According to r²SCAN, a boron–fluorine defect pair (B_C–F_i) in 4H-CSi (polytype 4H, total charge Q = +2, local symmetry Cs) has a B–F bond length at the defect of 1.401 Å and a net spin magnetic moment of 0 Bohr magnetons.